Calculated properties

Ca7(CN2)3F8 in C2/m
functional: r²SCANh
theoretical band gap: 4.92 eV

(210) CsLiMoO4 surface in F-43m, no. 216
functional: r²SCAN
surface energy σ: 0.39 J/m²

InAl2F7 in Pmc2_1, no. 26
functional: HSE
theoretical minimum direct band gap: 2.11 eV

(331) ZnSn3O4 surface in Fm-3m, no. 225
functional: r²SCAN
remark: perhaps lowered by a distortion
surface energy σ: 0.38 J/m²

Al4Rh2O9 in P-3c1, no. 165
functional: r²SCAN
theoretical band gap: 2.06 eV

(210) RbKBi2O6 surface in Fm-3m, no. 225
functional: r²SCAN
surface energy σ: 0.88 J/m²

AlB2-type NbB2 in P6/mmm, (10-11) surface
functional: r²SCAN
surface energy σ: 1.81 J/m²

MoO3 in P4mm, no. 99, gap: G0W0
functional: the Bethe-Salpeter equation (on r²SCAN's bands)
BSE binding energy of the lowest singlet exciton: 0.178 eV
E(first bright exciton) − E(S1): 0.000 meV
energy spacing from the lowest singlet exciton (S1) to the first nondark one: 0.000 meV
total oscillator strength per unit volume of the lowest-energy bright exciton: 2.25 per nm³
f_osc (first bright exciton, optimal polarization): 3.4 per nm³

Li3Ti4Pt4In3Sn in R3m, no. 160
functional: HSE06, on the structure from r²SCAN+rVV10
ε∞ (HSE06): 18.24

HfMo2O8 in C2/m, no. 12
functional: HSE
theoretical band gap: 4.37 eV

LiBa4IrW2O12 in P4/mmm, no. 123
functional: r²SCAN+U
ΔEf: -2.60 eV atom⁻¹

NH4Na2Tl3Be2InAlF14 in P1, no. 1
functional: the Bethe-Salpeter equation (on r²SCAN's bands)
BSE binding energy of the lowest singlet exciton: 1.138 eV
singlet–triplet energy gap ΔEST: 1388.6 meV
f_osc (first bright exciton, optimal polarization): 4.7 per nm³
total oscillator strength per unit volume of the lowest-energy bright exciton: 1.58 per nm³
energy spacing from the lowest singlet exciton (S1) to the first nondark one: 0.000 meV
E(first bright exciton) − E(S1): 0.000 meV